Simulation summary

ωB97M-V with measured sublimation enthalpies and rev-vdW-DF2's formation energy of the solid gives the reaction Ru(C6H6)(chd)(g) + 1/2 Si2H6(g) → RuSi(s) + 2 C6H6(g) + 5/2 H2(g) (chd: 1,3-cyclohexadiene) (remark: this method missed its lab check) a ΔH_rxn(298 K) of -2.88 eV.
PBEsol on r2SCAN geometries gives zirconium on a tantalum site at a coherent twin boundary (CTB) on (112) in Ta (tantalum) (space group Im-3m, no. 229) (after in-plane rigid-body translation from the ideal configuration) (remark: not checked against measurements) a ΔE_seg (site adjacent to the fault plane, nearest position, negative = segregation favored) of -0.115 eV.
r2SCAN-D4//ωB97X-D3(BJ) gives the gas-phase dissociative electron attachment e⁻ + LaCl3(AsH3) → LaCl2(AsH3) + Cl⁻ (remark: not checked against measurements) a thermochemical threshold at 0 K of 1.84 eV.
optB88-vdW//rev-vdW-DF2 gives AlH2F/Al3Ti(110) (Al-terminated) (remark: the same calculation in rev-vdW-DF2 missed its lab check) an Ead (negative = bound) of -1.80 eV and a formation energy, ΔE_form, using solid Al, HF gas and H2 gas as references of -2.47 eV.
r2SCAN on HSE06 geometries gives Cr on Si's site in alpha-quartz SiO2 (space group P3221) (charge -2, spin 2, about C2 symmetry, nucleus: Si with 4 O at 1.56 to 1.65 Å, 3.11 Å from the atom with the most spin, mean of 2 alike) (remark: the isotropic part lacks core polarization) an isotropic HFCC of ²⁹Si of -0.22 MHz and an anisotropic part b of the silicon-29 hyperfine interaction (where A∥ = a + 2b) of -0.54 MHz.
r2SCAN predicts that H_i in TiSi (titanium monosilicide) (space group Pnma, no. 62) (lowest-energy site, H coordinated by 4 Ti and 4 Si) has a q_Bader(H) of -0.55 e and a V_Bader(H) of 4.7 Å³.
r2SCAN on HSE06 geometries predicts that Si_Ga-Li_Zn in InGaZnO4 (IGZO) (space group P2/m, no. 10) (Ga and Zn ordered in rows, charge +1, spin 1/2, about C1 symmetry, nucleus: Li with 4 O at 1.92 to 2.11 Å, part of the defect, 2.02 Å from the atom with the most spin) has an a_iso(⁷Li) of -2.98 MHz, a ⁷Li dipolar hyperfine coupling T (A∥ = a_iso + 2T) of 2.16 MHz, a ⁷Li quadrupolar coupling constant CQ of 0.13 MHz and an integrated spin magnetization in the atom's Voronoi volume of -0.006 electrons.
r2SCAN+rVV10 predicts that the reaction O-H* + MoO2Cl2 → O-MoO2Cl* + HCl (first ligand exchange) on Si(111), with one OH on each top Si atom (1.15 nm² cell) has a formed Mo-O bond length in the final state (FS) of 1.82 Å.
harmonic transition-state theory on r2SCAN+rVV10//rev-vdW-DF2 gives the reaction Mo(PhEt)2* → Mo(cyclo[C(CHCH3)CHCHCHCHCH])(PhEt)* + H* on Mo(110) precovered with 0.6 PhEt per nm² (1.75 nm² cell, PhEt: ethylbenzene) (remark: the same calculation in rev-vdW-DF2 missed its lab check on clean surfaces' barriers; may be too fast, as any rise to the separated fragments isn't counted) a log10(kf/s⁻¹) at 200 °C of 12.4, a log10(kf/s⁻¹) at 300 °C of 12.6 and a log10(kf/s⁻¹) at 400 °C of 12.7.
r2SCAN gives an O atom (bonded to 1 Ga and 3 Zn; 3.92 Å from the defect) at an O vacancy holding two H (charge +2; as one H on metal and a hydroxyl; the missing O was bonded to 1 In, 1 Ga and 2 Zn; nearest metals In at 2.0 Å, Zn at 2.2 Å, Zn at 2.4 Å, Ga at 2.6 Å and Zn at 3.5 Å) in a-InGaZnO (In:Ga:Zn = 1:1:2) (remark: such values missed their lab check; a learned potential made the glass; includes a lasting rearrangement of the glass) a ¹⁷O quadrupole coupling C_Q (eQV_zz/h) of -2.99 MHz and an electric field gradient asymmetry parameter of 0.35.
r2SCAN-D4//ωB97X-D3(BJ) predicts that gaseous Mg(NMe2)2 (name: bis(dimethylamido)magnesium) (remark: not checked against measurements) has a VIE of 6.72 eV, an adiabatic ionization potential of 6.74 eV, an EA_ad of 0.67 eV and a VDE of the anion of 1.21 eV.
r2SCAN + harmonic transition-state theory gives a Si dangling bond bonded to two O atoms and one Si atom near the interface between SiO2 and Si(110) (1.4 Å into the amorphous SiO2 from interface 1, total charge +1, reaction: Si-H + H in a bond of the channel → bare Si + H2) (remark: one path at one site in one model; only H's modes are counted; no tunnelling; the same calculation in HSE06 missed its lab check) a ratio of forward rate constants for H and D, kf(H)/kf(D), at 125 °C of 3.2, a ratio of forward rate constants for H and D, kf(H)/kf(D), at 400 °C of 2.1, a kr,H/kr,D at 125 °C of 3.4 and a kr,H/kr,D at 400 °C of 2.5.
ωB97M-V//r2SCAN+rVV10 gives the reaction Al* + 3 F* + 2 Al(CH3)3(g) → Al vacancy + 3 AlF(CH3)2(g) at a top Al atom (originally bonded to 3 O and 3 F) on fluorinated α-Al2O3 (0001) surface with an F coverage of 15.3 nm⁻² (1.37 nm² supercell) (remark: r2SCAN+rVV10 missed its lab check on which materials etch) an overall reaction energy per atom removed of 4.11 eV.
r2SCAN+rVV10 predicts that P substituting for Cu at the coincidence interface of Al-terminated θ-CuAl2(001) with two sheets of graphene (substituting for Cu 1.1 Å from the interface plane, one solute atom per 1.08 nm², matched at 3:20 surface cells, rotated by 15°, graphene strained by 3.5% and -0.4%) (remark: not checked against measurements; an idealized interface, with no sites tried inside the graphene; the solute relaxes over 1 Å off that site) has an energy of the segregated solute minus that of the solute on a substitutional site in bulk CuAl2 of -0.73 eV.
harmonic transition-state theory on rev-vdW-DF2 predicts that breakdown of SiH2(CH3)2 already adsorbed on cobalt (0001) into SiH2CH3* and CH3* (remark: this method missed its lab check on barriers; the path may rise further; it probably has a faster way to split; only an estimate, as no saddle converged; further bonds break past the saddle) has a log10(kf/s⁻¹) at 200 °C of 11.5, a log10(kf/s⁻¹) at 300 °C of 11.6, a log10(kf/s⁻¹) at 400 °C of 11.7, a log10 of the reverse reaction rate per site in s⁻¹ at unit coverages and 300 °C of -1.1 and a common logarithm of the reaction probability per molecule striking the surface from the gas at 300 °C of -1.1.
transition-state theory on optB88-vdW//r2SCAN+rVV10 predicts that the reaction Mo(CO)6 → MoC6O6(NH2)* (in which the surface's Si-N bond parts, with what it took from the surface in brackets) at a full inhibitor layer of methanesulfonic acid (bound by MeSO3H + NH2* → CH3SO3* + NH3; 3.4 per nm²) on amorphous Si3N4 with surface densities of 4.3 NH2 and 4.3 NH per nm² (supercell area 1.16 nm², p_gas = 10 Pa) (remark: not checked against measurements; an unconfirmed saddle; its edge-sharing tetrahedra may be unusually reactive; one patch of a glass that a learned potential made; the slab has a lower form; with estimated vibrations) has a common logarithm of the forward reaction rate coefficient (per second, from the adsorbed state) at 250 °C of -11.6.
r2SCAN-D4//ωB97X-D3(BJ) gives the gas-phase dissociative ionization e⁻ + SiMe2F → SiMeF⁺ + CH3 + 2 e⁻ (remark: not checked against measurements) a thermochemical threshold at 0 K of 11.01 eV.
r2SCAN predicts that an O atom (bonded to 4 In; 3.17 Å from the defect) at an O vacancy holding two H (charge +2; as one H on metal and a hydroxyl; the missing O was bonded to 4 In; nearest metals In at 2.0 Å, In at 2.3 Å, In at 2.4 Å, In at 3.0 Å and In at 3.7 Å) in am-In2O3 (remark: such values missed their lab check; a learned potential made the glass) has a ¹⁷O quadrupole coupling C_Q (eQV_zz/h) of -1.99 MHz and an electric field gradient asymmetry parameter of 0.58.
r2SCAN gives heavily doped InP (F-43m) with 3.7% substitution of P by Si ([Si] = 7.3×10²⁰ cm⁻³) (neutral dopant repeated periodically, cell clamped at the dopant-free r2SCAN+rVV10 lattice, SO coupling ignored) (remark: the same calculation in HSE06 missed its lab check) a Burstein–Moss shift ΔEBM (undoped host, rigid bands, same hole concentration) of 0.359 eV, an optical effective mass of the undoped host at the same hole concentration in the rigid-band approximation of 0.517 m0 and an unscreened plasma frequency ħω_p (rigid-band model of the undoped host, same hole density) of 1.39 eV.
PBE0-D3(BJ) on r2SCAN+rVV10 geometries gives one NH3 molecule in amorphous SiBCN with 8% H (modelled as Si28B24N54C8H10) (at one cell's bottleneck, in a ring of 4 Si, 5 B and 9 N atoms, centred 1.65 Å from the nearest atom of the undisturbed glass, closest contact N to H 1.84 Å) (remark: not checked against measurements; the glass is a bond-switching model; for the intact gas, which may also react with the glass; a lower path may be missing) an activation energy for permeation, from the gas phase to the top of the easiest path through the glass of 0.16 eV and a migration energy Em (deepest site to the peak of the lowest-barrier path across the glass) of 1.54 eV.
HSE06-D3(BJ)//r2SCAN+rVV10 predicts that the etch step (*Ge)GeCl3 → *GeCl + GeCl2(g) (GeCl2 leaving; once the site has reacted with 2 HCl) on Ge(100)-(2×1), with one Cl on each dimer atom (1.28 nm² cell) (remark: r2SCAN+rVV10 missed its lab check on desorption; includes the strain of a crowded layer) has an energy of reaction with the products at infinite separation of 0.78 eV and a reaction energy of the product desorption step of 0.58 eV.
r2SCAN with spin–orbit coupling gives HfNiGe (space group Pnma, no. 62) (relaxed using the r2SCAN functional, b the shortest axis and c the longest) a ρ₀λ product along a (constant mean free path approximation) of 179 ×10⁻¹⁶ Ω m², a ρλ along the b axis at constant λ of 86.3 ×10⁻¹⁶ Ω m², a ρ₀λ product along c (constant mean free path approximation) of 126 ×10⁻¹⁶ Ω m² and a ρλ (constant λ, from direction-averaged σ) of 119 ×10⁻¹⁶ Ω m².
r2SCAN+rVV10//rev-vdW-DF2 predicts that the BH(a) → B(a) + H(a) dissociation step on the Ru(0001) facet (remark: not checked against measurements) has an energy change of the surface reaction, each species adsorbed on its own of -0.19 eV.
r2SCAN ΔSCF on r2SCAN+rVV10 geometries gives a surface O atom (bonded to Al, and to Si of the adsorbate; level with the adsorbate-free surface's top heavy atom) beside the adsorbed product of the step O-H* + SiMe3(NMe2) → O-SiMe3* + HNMe2 on AlN(10-10) with one OH on each surface Al atom and one H on each surface N atom (surface coverage 1.08 nm⁻²) (remark: its lab check passed, but had no case like this; the surface is metastable, as it has a lower form; the product may have lower forms) an O 1s binding energy (referenced to the vacuum level of the adsorbate-free surface, calibrated to one measured line) of 535.68 eV.
r2SCAN+rVV10 gives the reaction Ru(dmbd)(CO)2* + H2 → Ru(dmbd)(CO)2(H2) (which leaves the surface) on a-TiO2 (OH coverage 4.1 nm⁻²) after Ru(dmbd)(CO)3(g) → Ru(dmbd)(CO)2(ads) + CO(g) (surface cell area 1.46 nm²) (remark: one patch of a glass that a learned potential made) a Bader atomic charge of the O atom taking part in the reaction, at the transition state of -1.16 e and a Bader atomic charge of the Ru atom taking part in the reaction, at the transition state of 0.85 e.
r2SCAN+rVV10 gives the reaction Hf(NEtMe)4 → Hf(NEtMe)3* + NEtMe* (dissociative adsorption) on bare TiN(100) (1.16 nm² cell) (remark: its electronic state is in doubt) a ZPE correction to the adsorption energy of the unreacted adsorbed state of -0.01 eV.
r2SCAN + dilute-defect thermodynamics predicts that Mo3Al (space group Pm-3n, no. 223) (0.2 at.% Mo-rich) (remark: this method missed its lab check on diffusion in compounds) has an Ea,eff(V_Al, 300 °C), formation plus migration of 6.19 eV, an Ea,eff(V_Mo, 300 °C), formation plus migration of 5.12 eV, an Ea = E_f + Em for diffusion mediated by Al antisite-vacancy pairs at 300 °C, effective value of 9.01 eV, an Ea = E_f + Em for diffusion mediated by Mo antisite-vacancy pairs at 300 °C, effective value of 5.86 eV, an Arrhenius activation energy of diffusion by Al interstitials at 300 °C, including defect formation and migration of 8.35 eV and an Arrhenius activation energy of diffusion by Mo interstitials at 300 °C, including defect formation and migration of 7.69 eV.
HSE06 at r2SCAN's lattice gives interstitial H next to interstitial O in beta-Ga2O3 (space group C2/m) (charge +1, at a 3-fold site of O, C1 symmetry, local vibrational mode: the highest of 4, mainly a stretch of O-H) (remark: rough, as the stretch pulls hard on its neighbours) a harmonic vibrational frequency (80-site supercell, single k-point) of 2939 cm^-1.
HSE06 on r2SCAN geometries predicts that an H atom (neighbours Ga at 1.68 Å (which has 3 O), Ga at 1.74 Å (3 O); nearest O at 2.66 and 2.72 Å) at an O vacancy holding one H (charge 0; as H on metal; the missing O was bonded to 3 Ga; nearest metals Ga at 1.9 Å, Ga at 1.9 Å, Ga at 2.0 Å, Ga at 3.3 Å and Ga at 3.3 Å) in a-InGaZnO (In:Ga:Zn = 1:3:2) (remark: not checked against measurements; a learned potential made the glass; it may ionize in a larger cell; this form is never the stable one in HSE06) has a ¹H Fermi contact hyperfine coupling of 25.7 MHz, a ¹H hyperfine interaction along the principal axis of weakest coupling of 13.1 MHz, a ¹H HFCC (intermediate-magnitude principal component) of 15.3 MHz and a largest-magnitude principal value of the ¹H hyperfine tensor of 48.8 MHz.
r2SCAN+rVV10 predicts that a surface O atom (bonded to 4 Zn; 2.0 Å below the surface's top heavy atom; one of 6 alike) of fluorinated wurtzite ZnO(0001), with 5.6 bridging F per nm² (remark: the slab has an unscreened polarization field) has a distance from O to its nearest bonded Zn neighbour of 1.93 Å and a maximum O–Zn bond length of 1.98 Å.
ωB97M-V/SMD//B3LYP-D4 gives the aqueous cleavage of the Si-N bond of Si(NH2)2-NH in the ring Si(NH2)2NH(SiH2NH) (a cluster model of silicon nitride) by HF with H3O⁺ (associative route in 1 M pre-associated etchant with 3 extra explicit solvent waters) (remark: this method missed its lab check; in ωB97M-V/SMD it lies below a neighboring minimum, so is no barrier from that side) a Gibbs energy ΔG of transition state 2 (transfer of hydrogen) relative to the infinitely separated reactants at 25 °C of -66.9 kJ mol⁻¹.
LAK on r2SCAN geometries predicts that an O atom (bonded to 1 In and 3 Zn; 2.82 Å from the defect) at interstitial H (charge -1; as H on metal; nearest metals Zn at 1.7 Å, Zn at 1.7 Å, In at 2.7 Å, In at 3.0 Å and Zn at 3.0 Å) in amorphous In-Zn mixed oxide with a molar In-to-Zn ratio of 1:5 (remark: such values missed their lab check; a learned potential made the glass; usually not the lowest form at this charge) has a ¹⁷O quadrupole coupling C_Q (eQV_zz/h) of -2.00 MHz.